Q: What does DFT (PBE) give for MoReS4 (space group P-6m2) (on the lattice of MoReSe4)?
A: The density of electronic states g(E) within roughly 0.2 eV on either side of the Fermi level is 0.410 states/eV per atom.

Q: What does WC give for tetragonal HfV$_{4}$N$_{5}$ (space group I4/m)?
A: The density of electronic states g(E) within roughly 0.2 eV on either side of the Fermi level is 0.529 states/eV per atom.

Q: What does PET-OMat-S (machine-learned potential) give for trigonal Ti$_{2}$TaW$_{3}$ (space group P3m1) (ε$_{biax}$ = +1.6% in the (0001) plane, all other strains zero)?
A: The strain energy is 10.99 meV per atom and the mean biaxial stress (tension positive) is 6.430 GPa.

Task: estimate the WC result for orthorhombic Ba$_{2}$ZrTiO$_{6}$ (space group Amm2).
Answer: electron effective mass 0.67 m₀